ordered Zr$_{0.5}$Hf$_{0.5}$S$_{1.75}$Se$_{0.25}$ in Cm (under 4 GPa) was studied in r²SCAN, where its unit-cell parameter a equals 12.41 Å, its lattice parameter b equals 7.258 Å, its unit-cell parameter c equals 7.153 Å, its theoretical density equals 5.291 g/cm3 and its average nearest-neighbor distance equals 2.533 Å.
Within optPBE-vdW, Cd1 La2 Mn1 O6 in R$\bar{3}$ is found to have a net magnetization of 0.30 μB/atom.